First-principles data

With r2SCAN meta-GGA, we obtain for a complex of a manganese atom occupying a gallium lattice site and a boron atom occupying a gallium lattice site in gallium nitride (charge +1, C1 symmetry, local vibrational mode: the 2nd highest of 10) (remark: may lie within the host's longitudinal optical band) an isotope shift of the harmonic wavenumber (¹⁰B in place of ¹¹B at the defect's B) of 14.6 cm-1.
With r2SCAN+rVV10, we obtain for NO on Ge(100)-(2×1) with each dimer atom capped by a single Cl (coverage 0.78 per nm², intact) (remark: at best metastable, as a reacted form is lower in r2SCAN+rVV10) a deformation energy of the surface of 0.10 eV, a deformation energy of the adsorbate of 0.00 eV, an interaction energy of the deformed adsorbate and surface of -0.25 eV, a nonlocal dispersion term of the adsorption energy of -0.19 eV, a zero-point energy change on adsorption of 0.04 eV and a highest harmonic wavenumber of the adsorbate of 1888 cm-1.
Calculations on Al(CH₃)₃* → Al(CH₃)₂* + CH₃* on the (110) face of IrAl, Al/Ir-terminated, with 7.8 Cl nm⁻² preadsorbed (1.02 nm² cell) with RPBE//rev-vdW-DF2 (remark: the layer rearranges into a higher form than its reference, and a lower one may exist; the clean surface was searched harder than the layer; only an estimate, as no saddle converged; it binds differently on the clean surface; the clean surface's value is doubtful) yield an energy of the transition state less that on the clean surface, both relative to the gas of 1.39 eV.
With r2SCAN meta-GGA, we obtain for an H atom (neighbours Ga at 1.58 Å (which has 4 O), Ga at 2.20 Å (4 O); nearest O at 2.39 and 2.66 Å) at an O vacancy with one H 3.5 Å away (charge -1; as H on metal; the missing O was bonded to 1 In and 2 Ga; the metals nearest to the vacant site are In at 1.5 Å, Ga at 1.7 Å, In at 2.6 Å, Ga at 2.9 Å and Ga at 3.2 Å) in amorphous InGaZnO_x (In/Ga/Zn molar ratio 1/2/1) (remark: such values missed their lab check, which had only other elements; a learned potential made the glass; metals trap two of the electrons, and in HSE06 such forms are almost never as stable as charge +1) a quadrupole coupling C_Q of ²H of 0.078 MHz and a field-gradient asymmetry η of 0.05.
With LC-ωPBE-D3(BJ)/SMD//B3LYP-D4, we obtain for Si(SiH₃)₃-Cl + OH⁻ (Si-Cl cleavage in water, cluster model of halogen-etched Si) (1 further explicit water, etchant at 1 mol/L, direct path with no adduct) (remark: this method missed its lab check; with so few waters the separated reactants lie too high, so the etchant seems too reactive) a Gibbs energy of the reactant complex relative to the separated reactants (25 °C) of 31.9 kJ/mol and a Gibbs energy of the product complex relative to the separated reactants (25 °C) of -97.3 kJ/mol.
Calculations on the antipolar Pbca phase of HfO₂ with Tb substituted on 6.25% of the cation sites and 1.56% of the O sites vacant for charge compensation (stress-free, one quasi-random Hf30Tb2O63 cell) with HSE06 on r2SCAN+rVV10 geometries (remark: not checked against measurements; 4f levels left out) yield a computed band gap (counting any defect levels) of 5.54 eV.
With HSE06 at r2SCAN's lattice, we obtain for a complex of a phosphorus atom occupying a silicon lattice site and a nitrogen atom occupying an oxygen lattice site in zircon-type ZrSiO₄ (charge -2, Cs symmetry, local vibrational mode: the 3rd highest of 3, in a phonon gap) (remark: its lab check passed, but had no case like this) a harmonic wavenumber of 761 cm-1.
Calculations on an N dangling bond backed by two Si in which O replaces the N, close to the interface of Si₃N₄ and the polar faces of Al₀.₂₅Ga₀.₇₅N (1.8 Å into the amorphous Si3N4 from interface 2, the N face, (000-1), of Al0.25Ga0.75N against Si3N4) with HSE06 hybrid DFT (remark: one site in one model) yield a net spin moment (charge state 0) of 0.00 μB, a length of the O atom's shortest bond, to Si (charge state 0) of 1.681 Å and an intrinsic atomic orbital (IAO) charge of the O atom (charge state 0) of -0.87 e.